Computed values

At the rev-vdW-DF2 level, the band of the Si-O stretch of OH bonded to Si (mixed with the motion of the slab's own bonds; bend of OH bonded to Si; the higher in wavenumber of 2 such; 2 modes per cell) at the reacting site before the step O-MoCl4* + BEt3 → O-MoEtCl3* + BEt2Cl (earlier: MoCl5 binds at O-H and loses Cl as HCl) on low-cristobalite SiO$_2$(101) (single-silanol coverage: 4.9 nm⁻²) (1.6 nm² cell) (remark: not checked against measurements) shows an out-of-plane IR intensity per cell of 18 km/mol.